DFT results

Task: estimate the SCAN0 result for LaNaS2 (R3m) (on the lattice of LaInS2).
Answer: theoretical direct gap Eg,dir 4.918 eV

Q: What does hybrid DFT (HSE06) give for wolframite InTaO4 (P2/c) (+1% biaxial strain in the (001) plane)?
A: The theoretical direct gap Eg,dir is 5.492 eV, the total energy per atom referenced to zero strain is 2.234 meV per atom and the direction-averaged in-plane stress σip (positive for tension) is 2.922 GPa.

Q: What does DFT (r2SCAN) give for Cu2ZnSnS2Se2 (Fmm2) (remark: doubtful: the gap is so narrow that the bands may be crossed or inverted)?
A: The theoretical direct gap Eg,dir is 0.141 eV.

Q: What does DD-r2SCANH give for Cu2GaBS4 (I-4)?
A: The theoretical direct gap Eg,dir is 3.145 eV.

Q: What does DFT (r2SCAN) give for Ba2ZnH6 (P-3m1) (-1.2% biaxial strain in the (0001) plane)?
A: The theoretical direct gap Eg,dir is 2.195 eV.

Task: estimate the GLLB-SC result for InGaAl2P4 (P-42m) (+2.4% uniaxial strain along [001]).
Answer: theoretical direct gap Eg,dir 2.351 eV

Task: estimate the hybrid DFT (HSE06) result for Ruddlesden-Popper Ba2SnO4 (I4/mmm).
Answer: theoretical direct gap Eg,dir 4.793 eV

Q: What does hybrid DFT (HSE06) give for Mg3N2 (P63/mmc)?
A: The theoretical direct gap Eg,dir is 2.548 eV.
In the lab, Mg3N2 (anti-bixbyite, Ia-3) shows a band gap of 2.8 eV.

Q: What does MS2 give for AlBP2 (P-4m2) (-0.5% biaxial strain in the (001) plane)?
A: The theoretical direct gap Eg,dir is 1.251 eV.

Q: What does DFT (r2SCAN) give for ZrSiC2 (P63mc)?
A: The theoretical direct gap Eg,dir is 1.000 eV.

Task: estimate the DFT-PBEsol result for ZnCd2Al2S6 (P1).
Answer: theoretical direct gap Eg,dir 2.177 eV

Task: estimate the DFT-PBEsol result for Cd4BeS4Se (R3m).
Answer: theoretical direct gap Eg,dir 0.840 eV

Q: What does HISS+SOC give for BeCd2Te3 (P3m1) (on the lattice of BeZn2Te3)?
A: The theoretical direct gap Eg,dir is 2.557 eV.

Q: What does DFT-PBEsol give for ordered Sc0.4Ga0.2Al0.4N (I-4m2)?
A: The theoretical direct gap Eg,dir is 2.506 eV.

Q: What does HSEsol give for SiC (P3m1) (+1.5% biaxial strain in the (11-20) plane)?
A: The theoretical direct gap Eg,dir is 3.707 eV, the total energy per atom referenced to zero strain is 8.368 meV per atom and the direction-averaged in-plane stress σip (positive for tension) is 8.595 GPa.
In the lab, unstrained SiC (cubic, F-43m) shows a smallest direct gap of 6.0 eV (300 K).

Q: What does DSH give for TlAlPAs (P-4m2)?
A: The theoretical direct gap Eg,dir is 0.886 eV.

Q: What does hybrid DFT (HSE06) give for KGaH4 (F-43m)?
A: The theoretical direct gap Eg,dir is 6.158 eV.

Task: estimate the rVV10 result for AlBN2 (Pm) (-1% uniaxial strain along [100]).
Answer: theoretical direct gap Eg,dir 3.098 eV

Q: What does revPBE0 give for LaTaO4 (C2/m)?
A: The theoretical direct gap Eg,dir is 6.588 eV.

Task: estimate the HSE06+D3 result for CaSeS (Cmcm).
Answer: theoretical direct gap Eg,dir 1.712 eV

Task: estimate the mTASK result for BaSn2S3 (I4/mmm).
Answer: theoretical direct gap Eg,dir 1.132 eV

Task: estimate the hybrid DFT (HSE06) result for ZrPt2S5Se (Cm).
Answer: theoretical direct gap Eg,dir 1.458 eV and hole effective mass mh* harmonically averaged over directions 0.380 m_0

Task: estimate the TASK result for Au2SbAsS4 (P1) (-1% biaxial strain in the (010) plane).
Answer: theoretical direct gap Eg,dir 2.302 eV

Q: What does CAM-B3LYP give for Mg2ZrO4 (C2/m)?
A: The theoretical direct gap Eg,dir is 8.772 eV.

Q: What does hybrid DFT (HSE06) give for SbNO (Cc) (+1% biaxial strain in the (001) plane, other dimensions held)?
A: The theoretical direct gap Eg,dir is 3.078 eV, the total energy per atom referenced to zero strain is 0.760 meV per atom and the direction-averaged in-plane stress σip (positive for tension) is 0.582 GPa.

Task: estimate the hybrid DFT (HSE06) result for Na5BiF8 (C2/m).
Answer: theoretical direct gap Eg,dir 6.437 eV

Q: What does DSH+SOC give for ZrCoBi (F-43m) (+1% uniaxial strain along [110])?
A: The theoretical direct gap Eg,dir is 1.426 eV.

Q: What does DSH give for ordered Sn0.5Si0.5PbO4 (Immm) (on the lattice of SnGe2SiO8)?
A: The theoretical direct gap Eg,dir is 5.118 eV.

Task: estimate the TASK result for K2PtF6 (Fm-3m).
Answer: theoretical direct gap Eg,dir 3.544 eV

Task: estimate the QSGW result for 2H-YCuO2 (P63/mmc) (-1% biaxial strain in the (0001) plane).
Answer: theoretical direct gap Eg,dir 5.296 eV

Task: estimate the DD-r2SCANH result for FrInO2 (I-42d) (+2% uniaxial strain along [100], other dimensions held).
Answer: theoretical direct gap Eg,dir 4.194 eV

Q: What does hybrid DFT (HSE06) give for ordered Hf0.25Ti0.5Zr0.25O2 (Imm2)?
A: The theoretical direct gap Eg,dir is 4.165 eV.